Relaxed structures from a DFT study of these cases:
- tris(dimethylamino)silane adsorbed on a full inhibitor layer of aniline (bound by aniline → C6H6N* + ½ H2; 5.4 per nm²) on bare Cu(111)
- the reaction [C6H6N]* + SiH(NMe2)3 → NMe2* + [C6H6N]SiH(NMe2)2 (SiH(NMe2)3 = tris(dimethylamino)silane) at a full inhibitor layer of aniline (bound by aniline → C6H6N* + ½ H2; 5.4 per nm²) on bare Cu(111)
- tris(dimethylamino)silane adsorbed on a full inhibitor layer of aniline (bound by aniline → C6H6N* + ½ H2; 5.4 per nm²), less one molecule per cell, on bare Cu(111)
- the reaction [C6H6N]* + SiH(NMe2)3 → NMe2* + [C6H6N]SiH(NMe2)2 (SiH(NMe2)3 = tris(dimethylamino)silane) at a full inhibitor layer of aniline (bound by aniline → C6H6N* + ½ H2; 5.4 per nm²), less one molecule per cell, on bare Cu(111)

They can include metastable forms and reference structures, such as a clean host or a free molecule. Learned potentials proposed many of the starting structures, and made any amorphous part.

A slab (C54Cu108H67N11Si), relaxed in r2SCAN+rVV10 with the first 54 atoms held:
241
Lattice="13.0813 0 0 -6.5407 11.3288 0 0 0 32.5" pbc="T T F"
Cu 2.907 0 6
Cu 7.267 0 6
Cu 11.628 0 6
Cu 0.727 1.259 6
Cu 5.087 1.259 6
Cu 9.448 1.259 6
Cu -1.454 2.518 6
Cu 2.907 2.518 6
Cu 7.267 2.518 6
Cu 0.727 3.776 6
Cu 5.087 3.776 6
Cu 9.448 3.776 6
Cu -1.454 5.035 6
Cu 2.907 5.035 6
Cu 7.267 5.035 6
Cu -3.634 6.294 6
Cu 0.727 6.294 6
Cu 5.087 6.294 6
Cu -1.454 7.553 6
Cu 2.907 7.553 6
Cu 7.267 7.553 6
Cu -3.634 8.811 6
Cu 0.727 8.811 6
Cu 5.087 8.811 6
Cu -5.814 10.07 6
Cu -1.453 10.07 6
Cu 2.907 10.07 6
Cu 1.454 0 8.056
Cu 5.814 0 8.056
Cu 10.174 0 8.056
Cu -0.727 1.259 8.056
Cu 3.634 1.259 8.056
Cu 7.994 1.259 8.056
Cu 1.454 2.518 8.056
Cu 5.814 2.518 8.056
Cu 10.174 2.518 8.056
Cu -0.727 3.776 8.056
Cu 3.634 3.776 8.056
Cu 7.994 3.776 8.056
Cu -2.907 5.035 8.056
Cu 1.454 5.035 8.056
Cu 5.814 5.035 8.056
Cu -0.727 6.294 8.056
Cu 3.634 6.294 8.056
Cu 7.994 6.294 8.056
Cu -2.907 7.553 8.056
Cu 1.454 7.553 8.056
Cu 5.814 7.553 8.056
Cu -5.087 8.811 8.056
Cu -0.727 8.811 8.056
Cu 3.634 8.811 8.056
Cu -2.907 10.07 8.056
Cu 1.454 10.07 8.056
Cu 5.814 10.07 8.056
Cu 8.693 0.035 10.124
Cu 6.525 1.196 10.076
Cu 10.862 1.25 10.105
Cu 0.007 2.471 10.112
Cu 4.348 2.511 10.087
Cu 8.721 2.519 10.091
Cu 2.186 3.78 10.12
Cu 6.488 3.762 10.079
Cu 10.889 3.756 10.101
Cu 0.007 5.043 10.09
Cu 8.744 5.009 10.118
Cu -2.21 6.275 10.091
Cu 2.18 6.316 10.127
Cu 6.561 6.285 10.09
Cu 0.013 7.536 10.14
Cu 4.381 7.529 10.093
Cu 8.686 7.536 10.107
Cu -2.214 8.765 10.065
Cu 2.168 8.802 10.106
Cu 6.533 8.772 10.139
Cu -4.355 10.035 10.139
Cu -0.003 10.045 10.084
Cu 4.37 10.05 10.066
Cu -6.524 11.327 10.095
Cu -2.239 11.321 10.077
Cu 2.184 1.269 10.165
Cu 4.331 5.023 10.156
Cu 7.19 2.433 11.991
Cu 7.277 4.909 12.037
Cu -1.565 10.031 11.983
Cu 2.909 10.166 12.033
Cu 11.625 0.037 12.072
Cu 5.06 1.178 12.051
Cu -1.418 2.503 12.102
Cu 0.692 3.744 12.068
Cu -1.464 5.017 12.082
Cu 5.154 6.213 12.087
Cu 9.365 6.245 12.147
Cu -1.452 7.519 12.076
Cu 3.001 7.65 12.132
Cu 7.236 10.041 12.065
Cu 2.98 2.576 12.177
Cu 9.485 3.749 12.25
Cu 2.821 5.138 12.192
Cu -3.636 8.748 12.213
Cu 0.72 8.799 12.195
Cu 5.074 8.903 12.155
Cu 0.738 1.245 12.286
Cu 9.425 1.276 12.283
Cu 5.122 3.737 12.255
Cu 0.67 6.293 12.255
Cu -3.666 11.272 12.269
Cu 0.689 11.289 12.254
H 6.459 7.054 13.298
N -4.006 7.403 13.696
N 9.053 2.522 13.827
N 4.152 8.254 13.792
N 0.33 10.02 13.77
N 1.869 0.728 13.866
N 4.03 3.304 13.856
N 1.822 5.89 13.851
H 8.157 7.786 13.908
H -0.672 9.894 13.931
H 8.062 2.738 13.959
H 0.994 3.33 14.134
H 3.479 4.119 14.121
H 2.233 6.78 14.129
H 5.797 1.258 14.187
H 2.51 1.464 14.161
C 5.978 6.723 14.233
H 6.256 10.462 14.207
H -2.46 5.309 14.276
H 3.573 8.901 14.324
H 11.419 1.452 14.614
H 2.713 10.96 14.603
H 7.585 5.383 14.725
C 4.828 7.406 14.661
C -3.342 7.177 14.911
C 1.499 0.035 15.024
C 1.422 5.251 15.029
C 0.919 9.845 15.026
C 5.426 1.703 15.113
C 9.569 2.431 15.131
C 4.522 2.77 15.059
C 1.043 3.907 15.06
C 6.68 5.865 15.084
C -2.528 6.036 15.085
C 6.896 10.557 15.087
C 10.802 1.841 15.424
C 2.17 10.382 15.351
H -0.77 8.744 15.777
H -4.126 8.92 15.871
H 7.809 3.323 15.98
C 4.429 7.223 15.995
C -3.513 8.038 15.995
C 0.195 9.177 16.027
C 2.265 0.181 16.195
H 3.161 0.788 16.167
H 0.592 2.204 16.241
C 8.781 2.894 16.197
H 1.677 6.997 16.248
H 6.614 0.415 16.343
C 5.888 1.215 16.33
C 0.812 3.258 16.26
C 4.1 3.324 16.28
H 3.425 4.169 16.27
C -1.892 5.78 16.279
C 1.461 5.938 16.253
H 5.629 9.334 16.3
C 6.523 9.942 16.275
H -1.296 4.883 16.388
C 6.262 5.69 16.391
H 3.579 7.778 16.371
C 2.66 10.28 16.648
C 11.206 1.697 16.746
C 5.139 6.388 16.838
H 3.614 10.733 16.886
H 12.128 1.171 16.963
H 6.803 5.029 17.057
C -2.852 7.813 17.216
C 0.681 9.096 17.319
C -2.021 6.672 17.364
C -5.804 10.108 17.431
C -4.659 10.9 17.377
C 5.448 1.763 17.529
C 4.549 2.824 17.491
C 9.204 2.772 17.509
C 0.903 3.935 17.472
C 1.217 5.29 17.453
C 1.919 9.647 17.642
C 10.425 2.168 17.795
H 4.799 6.268 17.861
H -2.85 8.6 17.967
H 0.088 8.601 18.078
H -1.368 6.568 18.227
H 8.574 3.145 18.306
Cu 9.31 6.308 18.329
H 6.99 9.611 18.348
H -4.029 11.025 18.25
H 4.197 3.283 18.41
H 0.727 3.412 18.405
H 1.27 5.857 18.378
H 5.821 1.379 18.471
H 2.296 9.595 18.656
H 10.753 2.048 18.821
H 6.431 5.675 19.159
H 4.752 10.793 19.205
H 4.752 9.037 19.432
H 6.854 3.985 19.499
N 8.443 5.388 19.643
C 7.061 5.038 19.778
C 4.713 9.993 19.959
H 4.038 0.042 20.12
H 6.696 7.881 20.105
H -0.134 10.717 20.106
H -4.705 10.743 20.349
C -0.887 9.984 20.372
C -2.224 10.352 20.373
H 9.16 3.598 20.531
H -2.778 4.952 20.51
H 3.741 10.065 20.467
C 9.246 4.699 20.618
H 0.537 8.404 20.716
C -0.509 8.687 20.705
C -3.225 9.425 20.702
N -4.56 9.81 20.708
H 6.723 5.146 20.823
N 5.799 10.092 20.91
H 12.468 0.875 21.025
C -1.498 7.761 21.023
C -2.841 8.114 21.018
Si 7.06 8.943 21.07
H -1.223 6.744 21.284
H -3.601 7.379 21.256
H 8.938 4.946 21.65
C 5.785 11.324 21.67
H 11.373 0.126 22.198
H 5.725 6.872 22.229
H -6.499 11.322 22.417
N 7.294 8.214 22.596
C 6.377 7.187 23.046
H -4.241 9.461 23.259
H 6.92 6.302 23.401
C -4.897 8.679 23.638
H 5.74 7.541 23.868
H -4.269 7.86 24.009
H 7.625 9.081 24.495

A slab (C44Cu108H48N8), relaxed in r2SCAN+rVV10 with the first 54 atoms held:
208
Lattice="13.0813 0 0 -6.5407 11.3288 0 0 0 32.5" pbc="T T F"
Cu 2.907 0 6
Cu 7.267 0 6
Cu 11.628 0 6
Cu 0.727 1.259 6
Cu 5.087 1.259 6
Cu 9.448 1.259 6
Cu -1.454 2.518 6
Cu 2.907 2.518 6
Cu 7.267 2.518 6
Cu 0.727 3.776 6
Cu 5.087 3.776 6
Cu 9.448 3.776 6
Cu -1.454 5.035 6
Cu 2.907 5.035 6
Cu 7.267 5.035 6
Cu -3.634 6.294 6
Cu 0.727 6.294 6
Cu 5.087 6.294 6
Cu -1.454 7.553 6
Cu 2.907 7.553 6
Cu 7.267 7.553 6
Cu -3.634 8.811 6
Cu 0.727 8.811 6
Cu 5.087 8.811 6
Cu -5.814 10.07 6
Cu -1.453 10.07 6
Cu 2.907 10.07 6
Cu 1.454 0 8.056
Cu 5.814 0 8.056
Cu 10.174 0 8.056
Cu -0.727 1.259 8.056
Cu 3.634 1.259 8.056
Cu 7.994 1.259 8.056
Cu 1.454 2.518 8.056
Cu 5.814 2.518 8.056
Cu 10.174 2.518 8.056
Cu -0.727 3.776 8.056
Cu 3.634 3.776 8.056
Cu 7.994 3.776 8.056
Cu -2.907 5.035 8.056
Cu 1.454 5.035 8.056
Cu 5.814 5.035 8.056
Cu -0.727 6.294 8.056
Cu 3.634 6.294 8.056
Cu 7.994 6.294 8.056
Cu -2.907 7.553 8.056
Cu 1.454 7.553 8.056
Cu 5.814 7.553 8.056
Cu -5.087 8.811 8.056
Cu -0.727 8.811 8.056
Cu 3.634 8.811 8.056
Cu -2.907 10.07 8.056
Cu 1.454 10.07 8.056
Cu 5.814 10.07 8.056
Cu 8.693 0.036 10.124
Cu 6.525 1.192 10.076
Cu 10.862 1.25 10.107
Cu 0.008 2.467 10.113
Cu 4.349 2.509 10.088
Cu 8.722 2.52 10.089
Cu 2.189 3.779 10.121
Cu 6.488 3.761 10.077
Cu 10.891 3.756 10.103
Cu 0.007 5.043 10.089
Cu 8.743 5.01 10.116
Cu -2.209 6.277 10.092
Cu 2.18 6.315 10.127
Cu 6.561 6.286 10.092
Cu 0.016 7.538 10.142
Cu 4.383 7.527 10.091
Cu 8.686 7.537 10.104
Cu -2.21 8.768 10.067
Cu 2.171 8.803 10.103
Cu 6.536 8.773 10.134
Cu -4.354 10.037 10.135
Cu 0 10.044 10.088
Cu 4.372 10.052 10.063
Cu -6.524 11.327 10.095
Cu -2.239 11.318 10.082
Cu 2.183 1.267 10.175
Cu 4.333 5.023 10.159
Cu 7.188 2.43 11.983
Cu 7.274 4.909 12.037
Cu -1.552 10.03 11.996
Cu 2.916 10.169 12.027
Cu 11.629 0.038 12.076
Cu 5.063 1.173 12.053
Cu -1.416 2.501 12.105
Cu 0.692 3.739 12.059
Cu -1.464 5.021 12.084
Cu 5.16 6.21 12.095
Cu 9.359 6.25 12.142
Cu -1.445 7.522 12.079
Cu 3.002 7.645 12.124
Cu 5.081 8.903 12.14
Cu 7.242 10.041 12.06
Cu 2.978 2.568 12.181
Cu 9.484 3.755 12.24
Cu 2.822 5.139 12.193
Cu -3.629 8.753 12.195
Cu 0.73 8.8 12.198
Cu 0.737 1.23 12.308
Cu 9.434 1.283 12.286
Cu 5.121 3.733 12.251
Cu 0.673 6.292 12.255
Cu -3.662 11.27 12.28
Cu 0.695 11.286 12.264
H 6.492 7.079 13.318
N -3.994 7.423 13.683
N 9.028 2.547 13.815
N 4.022 3.293 13.848
N 4.153 8.247 13.758
N 0.427 10.014 13.802
N 1.864 0.683 13.896
H 8.026 2.732 13.919
N 1.815 5.885 13.857
H 8.182 7.825 13.921
H 0.994 3.322 14.033
H -0.561 9.854 14.005
H 3.489 4.118 14.121
H 5.737 1.198 14.162
H 2.488 1.434 14.191
C 5.991 6.733 14.234
H 2.218 6.77 14.156
H 6.337 10.291 14.223
H -2.608 5.246 14.314
H 3.578 8.896 14.294
H 2.82 11.043 14.508
C 4.814 7.389 14.631
H 11.425 1.631 14.71
H 7.615 5.435 14.782
C -3.28 7.219 14.871
C 4.5 2.737 15.047
C 1.03 3.863 14.983
C 1.411 5.205 15.011
C 1.089 9.868 15.026
C 5.375 1.645 15.091
C 9.502 2.507 15.137
C 6.683 5.889 15.109
C -2.561 6.023 15.076
C 6.955 10.44 15.112
C -5.032 11.312 15.056
C 2.334 10.453 15.287
C 10.757 2.001 15.488
H -3.853 9.086 15.76
H 7.66 3.309 15.896
C 4.363 7.176 15.942
C -3.312 8.16 15.903
H -0.502 8.699 15.87
H 0.554 2.109 16.071
C 0.784 3.159 16.145
C 0.453 9.174 16.069
C 2.237 0.192 16.243
H 3.091 0.859 16.225
C 8.647 2.945 16.162
H 6.524 0.312 16.308
C 5.822 1.134 16.303
C 4.093 3.29 16.271
H 3.432 4.146 16.267
C -1.878 5.784 16.251
C 1.443 5.833 16.266
H 1.66 6.89 16.313
H 3.489 7.711 16.289
H 5.749 9.151 16.319
C 6.6 9.817 16.304
H -1.354 4.846 16.387
C 6.222 5.692 16.398
C 2.903 10.367 16.552
H 3.859 10.839 16.73
C 11.112 1.906 16.828
C 5.058 6.348 16.803
H 12.053 1.441 17.098
H 6.768 5.064 17.091
C -2.605 7.945 17.097
C -1.864 6.75 17.277
C 1.011 9.121 17.335
C 0.874 3.776 17.389
C 1.195 5.128 17.434
C -4.677 10.917 17.431
C 5.4 1.685 17.508
C 4.531 2.77 17.479
C 9.023 2.875 17.491
C -5.77 10.054 17.475
C 2.244 9.717 17.59
C 10.263 2.347 17.836
H 4.683 6.206 17.811
H -2.519 8.764 17.805
H -1.191 6.628 18.119
H 0.481 8.602 18.126
Cu -3.676 6.523 18.172
H 0.696 3.211 18.296
H 8.337 3.223 18.254
H -4.1 11.122 18.327
H 5.76 1.28 18.447
H 4.188 3.226 18.402
H 1.254 5.647 18.386
H 7.019 9.575 18.402
H 2.684 9.682 18.579
H 10.555 2.257 18.876
H 6.661 7.184 18.955
N 8.241 5.893 19.41
H 6.172 5.673 19.747
C 6.955 6.454 19.709
H 9.61 4.492 20.152
C 8.641 4.928 20.398
H 7.909 4.103 20.477
H 6.939 6.952 20.695
H 8.714 5.37 21.407

A molecule (C10H19N3Si), relaxed in r2SCAN+rVV10:
33
C10H19N3Si
N 1.064 0.27 -1.114
C 0.756 1.534 -0.625
C 1.243 2.682 -1.263
C 0.938 3.945 -0.781
C 0.141 4.1 0.348
C -0.342 2.965 0.989
C -0.039 1.696 0.517
H 1.658 0.292 -1.929
H 1.862 2.574 -2.148
H 1.328 4.817 -1.294
H -0.097 5.087 0.723
H -0.961 3.065 1.873
H -0.408 0.82 1.038
Si 0.419 -1.287 -0.693
H 1.036 -2.14 -1.746
C 0.354 -2.824 1.594
N 0.83 -1.625 0.931
C 1.912 -0.982 1.649
H 1.161 -3.558 1.726
H -0.44 -3.292 1.013
H -0.043 -2.59 2.59
H 1.58 -0.672 2.648
H 2.252 -0.095 1.117
H 2.768 -1.657 1.78
C -2.242 -1.216 0.183
N -1.267 -1.525 -0.842
C -1.864 -1.702 -2.15
H -2.984 -2.021 0.262
H -2.783 -0.285 -0.034
H -1.755 -1.109 1.151
H -2.369 -0.791 -2.498
H -1.1 -1.965 -2.884
H -2.606 -2.509 -2.132

A slab (C48Cu108H61N10Si), relaxed in r2SCAN+rVV10 with the first 54 atoms held:
228
Lattice="13.0813 0 0 -6.5407 11.3288 0 0 0 30" pbc="T T F"
Cu 2.907 0 6
Cu 7.267 0 6
Cu 11.628 0 6
Cu 0.727 1.259 6
Cu 5.087 1.259 6
Cu 9.448 1.259 6
Cu -1.454 2.518 6
Cu 2.907 2.518 6
Cu 7.267 2.518 6
Cu 0.727 3.776 6
Cu 5.087 3.776 6
Cu 9.448 3.776 6
Cu -1.454 5.035 6
Cu 2.907 5.035 6
Cu 7.267 5.035 6
Cu -3.634 6.294 6
Cu 0.727 6.294 6
Cu 5.087 6.294 6
Cu -1.454 7.553 6
Cu 2.907 7.553 6
Cu 7.267 7.553 6
Cu -3.634 8.811 6
Cu 0.727 8.811 6
Cu 5.087 8.811 6
Cu -5.814 10.07 6
Cu -1.453 10.07 6
Cu 2.907 10.07 6
Cu 1.454 0 8.056
Cu 5.814 0 8.056
Cu 10.174 0 8.056
Cu -0.727 1.259 8.056
Cu 3.634 1.259 8.056
Cu 7.994 1.259 8.056
Cu 1.454 2.518 8.056
Cu 5.814 2.518 8.056
Cu 10.174 2.518 8.056
Cu -0.727 3.776 8.056
Cu 3.634 3.776 8.056
Cu 7.994 3.776 8.056
Cu -2.907 5.035 8.056
Cu 1.454 5.035 8.056
Cu 5.814 5.035 8.056
Cu -0.727 6.294 8.056
Cu 3.634 6.294 8.056
Cu 7.994 6.294 8.056
Cu -2.907 7.553 8.056
Cu 1.454 7.553 8.056
Cu 5.814 7.553 8.056
Cu -5.087 8.811 8.056
Cu -0.727 8.811 8.056
Cu 3.634 8.811 8.056
Cu -2.907 10.07 8.056
Cu 1.454 10.07 8.056
Cu 5.814 10.07 8.056
Cu 6.529 1.203 10.099
Cu 10.891 1.227 10.072
Cu 2.174 1.273 10.139
Cu -0.001 2.47 10.112
Cu 4.345 2.493 10.092
Cu 8.709 2.51 10.064
Cu 6.485 3.744 10.097
Cu 10.904 3.747 10.071
Cu 2.175 3.771 10.114
Cu 0.006 5.048 10.093
Cu 4.318 4.995 10.138
Cu 8.727 5.024 10.089
Cu -2.216 6.274 10.106
Cu 2.187 6.311 10.128
Cu 6.551 6.275 10.089
Cu 0.027 7.546 10.148
Cu 4.361 7.531 10.081
Cu -2.186 8.784 10.079
Cu 2.171 8.795 10.094
Cu -0.032 10.041 10.148
Cu 4.383 10.029 10.076
Cu -4.353 10.052 10.112
Cu -6.523 11.313 10.097
Cu -2.224 11.297 10.131
Cu 2.141 11.322 10.068
Cu -4.359 7.55 10.159
Cu 6.533 8.741 10.161
Cu 7.253 4.932 12.04
Cu 2.926 10.155 11.994
Cu 5.097 1.205 12.073
Cu 9.45 1.263 12.087
Cu 7.281 2.454 12.061
Cu 11.602 2.482 12.121
Cu 0.672 3.731 12.064
Cu 9.465 3.721 12.094
Cu -1.477 4.977 12.084
Cu 5.113 6.23 12.054
Cu -1.428 7.486 12.062
Cu 3.007 7.633 12.144
Cu 7.255 10.004 12.062
Cu 5.083 11.326 12.085
Cu 2.814 0.081 12.194
Cu 2.957 2.593 12.175
Cu 2.814 5.12 12.179
Cu 9.464 6.232 12.234
Cu 0.689 6.289 12.243
Cu -3.6 8.802 12.177
Cu 0.794 8.813 12.224
Cu 5.145 8.795 12.233
Cu -1.512 10.022 12.164
Cu 0.711 11.317 12.249
Cu 0.666 1.241 12.275
Cu 5.115 3.725 12.261
Cu 7.291 7.42 12.292
N 3.947 3.303 13.846
H 7.779 4.121 13.808
N 1.817 5.868 13.843
N 3.938 8.423 13.79
N -2.593 9.476 13.81
N 0.708 10.136 13.846
N 1.801 0.755 13.866
N 8.438 6.762 13.884
H 7.21 9.61 14.007
H 0.353 3.59 14.139
H 3.456 4.157 14.108
H 5.178 6.015 14.14
H 2.317 6.711 14.116
H -1.574 6.949 14.073
H 3.479 9.292 14.062
H -0.195 9.754 14.125
H -3.026 10.348 14.111
H 5.465 1.06 14.21
H 2.24 1.617 14.184
H 9.064 0.752 14.305
H -4.305 7.644 14.264
C 7.979 4.528 14.809
C 1.434 0.043 15.02
C 1.359 5.288 15.034
C 8.321 5.874 14.965
C -1.704 7.506 15.006
C 4.352 7.829 14.994
C -2.235 8.801 14.991
C -5.658 10.089 14.97
C 1.39 10.405 15.047
C 5.105 1.54 15.125
C 4.329 2.699 15.056
C 0.616 4.103 15.069
C 4.963 6.575 15.056
C 8.832 0.14 15.177
H 7.595 2.627 15.706
C 7.875 3.657 15.881
H 6.771 8.359 16.031
H 0.408 8.816 16.12
C 7.161 9.363 16.119
H 3.313 4.173 16.246
H -1.061 5.842 16.173
C -1.41 6.864 16.198
C 4.146 8.515 16.198
C -2.443 9.428 16.229
H 3.748 9.518 16.165
C 1.083 9.662 16.202
C 1.677 0.589 16.291
H -0.407 2.651 16.26
C 3.921 3.28 16.269
C 0.175 3.566 16.27
H 5.819 5.062 16.289
C 1.662 5.906 16.26
C 5.327 6.022 16.273
C 8.572 6.312 16.276
H 2.238 6.825 16.263
H -2.874 10.42 16.25
H 6.093 0.121 16.379
C 9.356 0.489 16.417
C 5.48 1.009 16.352
H 2.115 1.576 16.367
H -4.226 7.343 16.444
H 10.032 1.335 16.483
C 8.113 4.113 17.173
C 8.467 5.446 17.354
C -1.592 7.511 17.416
C 4.472 7.943 17.416
C -2.115 8.799 17.42
C -5.665 9.912 17.37
C 1.586 10.032 17.439
C -5.143 11.197 17.443
C 5.089 1.606 17.544
C 4.303 2.751 17.49
C 0.485 4.186 17.478
C 1.239 5.356 17.459
C 5.063 6.687 17.466
C 2.45 11.12 17.564
H 8.011 3.438 18.014
H 8.664 5.831 18.349
H -1.349 7.003 18.342
H 4.278 8.502 18.324
H 7.22 9.337 18.268
H 1.302 9.454 18.312
H 1.606 0.312 18.408
H 3.982 3.249 18.4
H 0.122 3.773 18.412
H 1.492 5.86 18.386
H 5.345 6.235 18.41
H -2.289 9.324 18.353
H 9.386 0.088 18.529
H 5.401 1.183 18.492
H 12.31 1.268 18.65
H 10.348 2.95 18.657
H -2.157 4.601 18.879
H 1.662 2.416 19.359
C 10.618 3.691 19.413
H 5.227 10.228 19.587
H 9.71 3.929 19.987
Si -0.884 1.564 20.102
H 2.688 1.352 20.327
N -1.402 3.189 20.255
H 3.62 9.949 20.276
C 1.826 2.03 20.367
C 4.607 10.389 20.472
N 11.035 0.476 20.745
H -0.532 5.044 20.739
N 0.646 1.343 20.85
H 2.107 2.88 21.009
C -0.919 4.138 21.229
H 5.054 9.831 21.309
H 9.122 0.444 21.614
C 10.138 0.8 21.83
H -0.114 3.697 21.817
H -1.712 4.458 21.92
H 10.098 1.881 21.968
C 0.827 0.728 22.146
H -4.904 11.315 22.119
H -0.089 0.223 22.452
H 10.446 0.343 22.783
H 1.087 1.464 22.922

A slab (C48Cu108H61N10Si), relaxed in r2SCAN+rVV10 with the first 54 atoms held:
228
Lattice="13.0813 0 0 -6.5407 11.3288 0 0 0 30" pbc="T T F"
Cu 2.907 0 6
Cu 7.267 0 6
Cu 11.628 0 6
Cu 0.727 1.259 6
Cu 5.087 1.259 6
Cu 9.448 1.259 6
Cu -1.454 2.518 6
Cu 2.907 2.518 6
Cu 7.267 2.518 6
Cu 0.727 3.776 6
Cu 5.087 3.776 6
Cu 9.448 3.776 6
Cu -1.454 5.035 6
Cu 2.907 5.035 6
Cu 7.267 5.035 6
Cu -3.634 6.294 6
Cu 0.727 6.294 6
Cu 5.087 6.294 6
Cu -1.454 7.553 6
Cu 2.907 7.553 6
Cu 7.267 7.553 6
Cu -3.634 8.811 6
Cu 0.727 8.811 6
Cu 5.087 8.811 6
Cu -5.814 10.07 6
Cu -1.453 10.07 6
Cu 2.907 10.07 6
Cu 1.454 0 8.056
Cu 5.814 0 8.056
Cu 10.174 0 8.056
Cu -0.727 1.259 8.056
Cu 3.634 1.259 8.056
Cu 7.994 1.259 8.056
Cu 1.454 2.518 8.056
Cu 5.814 2.518 8.056
Cu 10.174 2.518 8.056
Cu -0.727 3.776 8.056
Cu 3.634 3.776 8.056
Cu 7.994 3.776 8.056
Cu -2.907 5.035 8.056
Cu 1.454 5.035 8.056
Cu 5.814 5.035 8.056
Cu -0.727 6.294 8.056
Cu 3.634 6.294 8.056
Cu 7.994 6.294 8.056
Cu -2.907 7.553 8.056
Cu 1.454 7.553 8.056
Cu 5.814 7.553 8.056
Cu -5.087 8.811 8.056
Cu -0.727 8.811 8.056
Cu 3.634 8.811 8.056
Cu -2.907 10.07 8.056
Cu 1.454 10.07 8.056
Cu 5.814 10.07 8.056
Cu 0.016 0.002 10.095
Cu 6.539 1.214 10.106
Cu 10.89 1.23 10.063
Cu 2.18 1.274 10.129
Cu 0.002 2.482 10.101
Cu 4.367 2.501 10.087
Cu 8.707 2.513 10.062
Cu 2.182 3.768 10.106
Cu 10.9 3.759 10.069
Cu 4.318 4.999 10.132
Cu 8.71 5.026 10.112
Cu 0.013 5.051 10.088
Cu -2.209 6.276 10.113
Cu 2.186 6.307 10.135
Cu 6.548 6.259 10.066
Cu -4.326 7.548 10.121
Cu 4.357 7.538 10.089
Cu -2.179 8.794 10.089
Cu 2.168 8.789 10.11
Cu 6.504 8.797 10.086
Cu 4.368 10.036 10.088
Cu -4.353 10.052 10.121
Cu -2.222 11.303 10.132
Cu 2.142 11.317 10.071
Cu 6.514 3.791 10.168
Cu 0.028 7.55 10.166
Cu -0.03 10.048 10.16
Cu 5.123 6.234 12.033
Cu 7.248 7.555 11.998
Cu 2.93 10.123 12.013
Cu 5.106 1.197 12.076
Cu 9.45 1.249 12.07
Cu 7.291 2.473 12.077
Cu 11.607 2.471 12.092
Cu 0.687 3.718 12.055
Cu 9.481 3.697 12.087
Cu -1.461 4.979 12.075
Cu -1.44 7.482 12.084
Cu 7.211 10.014 12.066
Cu 5.075 11.317 12.086
Cu 2.796 0.065 12.182
Cu 2.966 2.558 12.155
Cu 5.12 3.737 12.247
Cu 2.81 5.085 12.182
Cu 9.478 6.227 12.246
Cu 2.987 7.592 12.172
Cu -3.634 8.75 12.229
Cu -1.527 10.022 12.168
Cu 0.668 1.246 12.26
Cu 7.303 4.987 12.255
Cu 0.697 6.295 12.256
Cu 0.777 8.813 12.256
Cu 5.105 8.779 12.282
Cu 0.727 11.318 12.266
N 3.981 3.248 13.813
N 8.253 5.866 13.806
N -2.632 9.57 13.793
N 1.782 0.708 13.866
N 1.719 5.755 13.877
N 3.995 8.15 13.866
N 0.755 10.124 13.867
H -0.236 3.871 13.977
H 5.333 5.758 13.972
H -5.433 9.422 13.967
H -3.085 10.451 14.038
H 9.651 0.121 14.117
H 3.372 4.009 14.116
H 7.851 6.767 14.066
H 2.19 1.568 14.227
H 6.292 1.887 14.191
H 8.71 3.244 14.205
H 2.306 6.52 14.202
H -1.603 7.091 14.208
H 3.537 8.988 14.22
H -0.182 9.882 14.186
C 0.164 4.178 14.949
C 5.09 6.212 14.938
C -5.644 9.986 14.883
C 1.236 0.012 14.957
C 4.429 2.618 14.992
C 1.163 5.157 15.016
C 8.616 5.242 15.013
C 4.406 7.429 15
C -2.289 8.977 15.017
C 1.527 10.293 15.025
C 2.724 11.024 15.046
C 5.65 1.941 15.072
C 8.844 3.866 15.093
C -1.747 7.692 15.111
H 6.73 8.241 15.896
H -1.189 2.897 15.994
H 6.031 4.604 15.993
C 6.965 9.293 15.985
H 2.747 3.302 16.137
C -0.394 3.628 16.093
C 5.491 5.539 16.084
H 8.575 7.072 16.145
H 10.878 0.49 16.21
C 1.061 0.649 16.194
C 3.675 2.744 16.168
C 8.719 5.998 16.188
C -2.501 9.694 16.208
C 1.065 9.775 16.249
H -2.907 10.7 16.16
C 3.4 11.271 16.235
H 7.081 0.968 16.324
C 6.108 1.436 16.28
H 1.3 1.699 16.283
H 9.309 2.2 16.342
C 9.162 3.27 16.302
C 1.596 5.545 16.296
C -1.44 7.137 16.341
C 4.123 7.933 16.277
H 0.165 9.175 16.259
H -1.066 6.125 16.385
H 2.368 6.299 16.385
H 3.6 8.871 16.363
C 6.819 9.933 17.209
C 5.21 6.062 17.343
C -5.942 11.282 17.3
C 5.348 1.562 17.438
C 4.124 2.219 17.37
C 0.043 4.023 17.353
C 1.05 4.982 17.439
C 9.031 5.396 17.396
C 4.519 7.264 17.425
C -2.191 9.135 17.437
C 1.712 10.07 17.438
C 2.879 10.833 17.449
C 9.261 4.026 17.464
C -1.655 7.853 17.515
H 6.464 9.377 18.068
H 0.486 0.482 18.242
H -0.414 3.609 18.244
H 5.528 5.532 18.233
H 3.514 2.343 18.259
H 9.112 6.014 18.283
H -2.367 9.715 18.337
H 5.715 1.162 18.376
H 9.521 3.547 18.4
H 1.409 5.312 18.409
H 4.28 7.699 18.39
H 1.302 9.686 18.367
H 3.383 11.059 18.38
H -1.417 7.405 18.473
H 11.45 1.595 19.154
H 7.675 2.561 19.542
H 5.38 10.626 19.634
H 0.486 2.325 19.895
H 8.229 0.977 20.109
H 8.786 4.548 20.278
H 4.239 9.452 20.301
C 8.13 2.026 20.387
Si 10.892 1.723 20.53
C 4.84 10.34 20.538
N 9.426 2.59 20.723
C 0.404 2.652 20.932
N 10.537 0.1 20.984
H 0.793 3.678 20.991
C 9.343 4 21.049
H 10.338 4.435 21.124
H 7.435 2.094 21.235
H 5.579 10.044 21.298
N -0.971 2.589 21.379
H 1.063 2.016 21.541
H 8.82 4.16 22.002
H 2.569 10.25 21.987
C 3.242 11.097 22.175
H 9.177 0.618 22.49
C -1.123 2.94 22.776
H -0.813 3.977 22.959
H 3.896 10.814 23.013
H 10.915 2.844 23.083
H -0.516 2.295 23.427
